Computed values

Formula  Symmetry  Functional  Remark  Energy of mixing from HfGe2SiO8 and HfTi2SiO8 in the Pm structure [meV/atom]
HfTiGeSiO8  Pm, monoclinic  revPBE  doubtful: it includes the strain energy of another functional's geometry  -4.426